gaseous PtBr, name: platinum monobromide; r2SCAN-D4//ωB97X-D3(BJ) (remark: not checked against measurements; includes a large, rough spin-orbit shift; this method's vertical and adiabatic electronic energies are in an impossible order, so at least one is poor); EA_ad 2.35 eV
gaseous Co(CF3)(CO)2, name: dicarbonyl(trifluoromethyl)cobalt; ωB97M-V//ωB97X-D3(BJ) (remark: not checked against measurements; a ground state's spin is unsure); EA_ad 1.80 eV
gaseous Se(hmds), name: (bis(trimethylsilyl)amido)selenium; ωB97M-V//ωB97X-D3(BJ) (remark: not checked against measurements); EA_ad 1.95 eV
gaseous HfO, name: hafnium monoxide; r2SCAN-D4//ωB97X-D3(BJ) (remark: includes a large, rough spin-orbit shift); EA_ad 0.99 eV
gaseous AlCl2(iPr-amd), name: dichloro(N,N'-diisopropylacetamidinato)aluminium; ωB97M-V//ωB97X-D3(BJ) (remark: not checked against measurements; the ion is at best metastable; a dipole-bound anion wouldn't show in this basis); EA_ad -0.06 eV
gaseous Si(OMe)3(Me-amd), name: (N,N'-dimethylacetamidinato)trimethoxysilane; ωB97M-V//ωB97X-D3(BJ) (remark: not checked against measurements; the ion is at best metastable; a dipole-bound anion wouldn't show in this basis); EA_ad -0.59 eV
gaseous Hf(OMe)4(NCMe), name: (acetonitrile)tetramethoxohafnium; PBE0-D3(BJ)//ωB97X-D3(BJ) (remark: not checked against measurements; the ion may have a lower form); EA_ad 0.39 eV
gaseous BMe(dmae), name: (2-dimethylaminoethoxo)(methyl)boron; ωB97M-V//ωB97X-D3(BJ) (remark: not checked against measurements; the ion is at best metastable); electron affinity (adiabatic, anion rearranged) -0.15 eV
gaseous P(NEtMe)(OH), name: (ethylmethylamido)(hydroxo)phosphorus; ωB97M-V//ωB97X-D3(BJ) (remark: not checked against measurements); EA_ad 0.57 eV
gaseous RhCp(NCMe), name: (acetonitrile)(cyclopentadienyl)rhodium; ωB97M-V//ωB97X-D3(BJ) (remark: not checked against measurements; the ion may have a lower form); EA_ad 1.17 eV
gaseous Co(CO)(NO)(NCMe), name: (acetonitrile)(carbonyl)(nitrosyl)cobalt; CCSD(T)//ωB97X-D3(BJ) (remark: not checked against measurements; the ion may have a lower form); electron affinity (adiabatic, anion rearranged) 0.97 eV
gaseous Ir(C2H4)2, name: bis(ethylene)iridium; B2GP-PLYP-D3(BJ)//ωB97X-D3(BJ) (remark: not checked against measurements; this method's vertical and adiabatic electronic energies are in an impossible order, so at least one is poor); EA_ad 0.94 eV
gaseous AuBr, name: gold monobromide; CCSD(T)//ωB97X-D3(BJ); EA_ad 2.15 eV
gaseous CuCl(NCMe), name: (acetonitrile)chlorocopper; r2SCAN-D4//ωB97X-D3(BJ) (remark: not checked against measurements; the ion may have a lower form); electron affinity (adiabatic, anion rearranged) 0.63 eV
gaseous BMe2(CH2Ph), name: (benzyl)dimethylborane; ωB97M-V//ωB97X-D3(BJ) (remark: not checked against measurements; the ion is at best metastable); electron affinity (adiabatic, anion rearranged) -0.46 eV; VDE (rearranged anion) 0.52 eV
gaseous WO3, name: tungsten trioxide; B2GP-PLYP-D3(BJ)//ωB97X-D3(BJ) (remark: this method's mean absolute error is over its lab check's limit); EA_ad 3.28 eV
gaseous Ru(CO)3(NCMe), name: (acetonitrile)tricarbonylruthenium; r2SCAN-D4//ωB97X-D3(BJ) (remark: not checked against measurements; the ion may have a lower form); electron affinity (adiabatic, anion rearranged) 1.30 eV
gaseous As(NH2)(OtBu)2, name: aminobis(tert-butoxy)arsine; PBE0-D3(BJ)//ωB97X-D3(BJ) (remark: not checked against measurements; the ion is at best metastable); EA_ad -0.09 eV; vertical photodetachment energy of the anion 1.71 eV